DFT results

## NaAlI4 (sodium tetraiodoaluminate) (space group I-4)
r2SCAN+rVV10 results
largest longitudinal piezoelectric stress coefficient e: 0.18 C/m²

## LiAl2Se3I (space group Cm)
GGA-PBEsol results
largest longitudinal piezoelectric stress coefficient e: 0.16 C/m²
largest longitudinal piezoelectric strain coefficient d: 5.8 pC/N
largest longitudinal piezoelectric voltage coefficient g: 90.3 mV m/N
largest piezoelectric shear coefficient of any cut: 13.0 pC/N
hydrostatic piezoelectric coefficient: 4.4 pC/N
largest coupling k² of a plate's longitudinal thickness vibration: 0.8 %

## NaAlSiS4 (space group I-4)
GGA-PBEsol results
largest longitudinal piezoelectric stress coefficient e: 0.42 C/m²
largest longitudinal piezoelectric strain coefficient d: 17.8 pC/N
largest longitudinal piezoelectric voltage coefficient g: 211.4 mV m/N
largest piezoelectric shear coefficient of any cut: 72.7 pC/N
hydrostatic piezoelectric coefficient: 0.0 pC/N
largest coupling k² of a plate's longitudinal thickness vibration: 5.2 %

## CaCO3 (calcium carbonate) (space group R32)
GGA-PBEsol results
largest longitudinal piezoelectric stress coefficient e: 0.46 C/m²
largest longitudinal piezoelectric strain coefficient d: 15.1 pC/N
largest longitudinal piezoelectric voltage coefficient g: 159.5 mV m/N
largest piezoelectric shear coefficient of any cut: 42.4 pC/N
hydrostatic piezoelectric coefficient: 0.0 pC/N
largest coupling k² of a plate's longitudinal thickness vibration: 2.0 %

## NaLi2Br3 (space group Cmc2_1)
GGA-PBEsol results
largest longitudinal piezoelectric stress coefficient e: 0.58 C/m²
largest coupling k² of a plate's longitudinal thickness vibration: 30.9 %

## LiAl2Se3Br (space group Cm)
GGA-PBEsol results
largest longitudinal piezoelectric stress coefficient e: 0.14 C/m²
largest longitudinal piezoelectric strain coefficient d: 5.8 pC/N
largest longitudinal piezoelectric voltage coefficient g: 97.5 mV m/N
largest piezoelectric shear coefficient of any cut: 11.4 pC/N
hydrostatic piezoelectric coefficient: 3.9 pC/N
largest coupling k² of a plate's longitudinal thickness vibration: 0.8 %

## SrMg2Se3 (space group Cmc21)
r²SCAN results
largest longitudinal piezoelectric stress coefficient e: 0.94 C/m²
largest longitudinal piezoelectric strain coefficient: 45.1 pC/N
largest longitudinal piezoelectric voltage coefficient g: 319.7 mV m/N
largest piezoelectric shear coefficient of any cut: 50.8 pC/N
hydrostatic piezoelectric coefficient: 13.1 pC/N
largest coupling k² of a plate's longitudinal thickness vibration: 18.6 %